DFT results

## gaseous W(PF3)2, name: bis(trifluorophosphine)tungsten
ωB97X-D3(BJ) results
centre-to-ligand W–P distance: 2.208 Å
phosphorus–tungsten–phosphorus angle: 79 deg